{"formula": "Al2S3 (aluminium sulphide)", "sg": "No. 12", "case": "(100) slab, d_slab = 7.4 Å", "xc": "HSE12", "IP [eV]": 7.11}